crystal	system	functional	remark	activation energy for molecular desorption from the Arrhenius equation at 250 °C [eV]	log10 of the rate coefficient for molecular desorption in s⁻¹ at 150 °C	log10 of the rate coefficient for molecular desorption in s⁻¹ at 250 °C	log10 of the rate coefficient for molecular desorption in s⁻¹ at 350 °C
pristine W(110)	bis(cyclopentadienyl)dimethylhafnium adsorbed on a full inhibitor layer of trimethoxy(propyl)silane (bound by Si(nPr)(OMe)3 → SiC5H13O2* + CH2O* + ½ H2; 2.0 per nm²), in-plane cell area 1.48 nm²	transition-state theory on rev-vdW-DF2//r²SCAN+rVV10	not checked against measurements; with estimated vibrations	0.60	10.6	12.0	12.9